CoTcO3 [R-3, #148] | r²SCAN+U | formation enthalpy: -1.45 eV/atom
La5Sb4P [C2/m] | r²SCAN+rVV10 | theoretical density: 6.05 g/cm^3 | formation energy with respect to competing phases: 25 meV/atom | cohesive energy: 5.14 eV/atom | electronic DOS g(E_F): 0.08 per eV per atom
La4Ti5TcO18 [P-3, #147] | HSE06 hybrid DFT | calculated energy gap: 2.42 eV
PdHf2O6 [Pca2_1, #29] | r2SCAN meta-GGA | mean atomic volume: 11.1 A^3/atom
MgGaNOF6 [Ima2, #46] | r2SCAN meta-GGA | mean atomic volume: 13.4 A^3/atom
Hf2NbO6 [P21/c] | r2SCAN meta-GGA | formation enthalpy: -3.44 eV/atom
VMoS4F [P-1, #2] | r²SCAN+rVV10 | mean atomic volume: 18.3 A^3/atom
Sr4SnO5 [Cm, #8] | r2SCAN meta-GGA | calculated energy gap: 0.90 eV
CuMgFeTiO5 [P2_1, #4] | r²SCAN+U | formation enthalpy: -2.29 eV/atom
Sn3O2 [P2] | r²SCAN+rVV10 | theoretical density: 6.02 g/cm^3 | formation energy with respect to competing phases: 40 meV/atom | cohesive energy: 4.35 eV/atom | electronic DOS g(E_F): 0.03 per eV per atom
SrCrCoPdP3 [P21/m] | r2SCAN meta-GGA | mean atomic volume: 17.3 A^3/atom
SrNi2C2 [Cmmm, #65] | r2SCAN meta-GGA | theoretical density: 5.07 g/cm^3 | formation energy with respect to competing phases: 204 meV/atom | cohesive energy: 5.21 eV/atom | electronic DOS g(E_F): 0.59 per eV per atom
clinopyroxene CaMgGe2O6 | r2SCAN meta-GGA | theoretical density: 4.28 g/cm^3 | formation energy with respect to competing phases: -18 meV/atom | cohesive energy: 5.32 eV/atom
Ti3MoAl2 [P-3m1] | r2SCAN meta-GGA | compression modulus: 146 GPa
C5HB2N2 [R-3m] | derived from diffusion Monte Carlo on cohesion (with LDA's fixed nodes) and from the RPA on formation and cohesion (on r²SCAN's orbitals) | RPA underestimation of the cohesive energy: 0.42 eV/atom
ScIrTe [F-43m, #216] | r2SCAN meta-GGA | magnetic moment: 0.00 μB/atom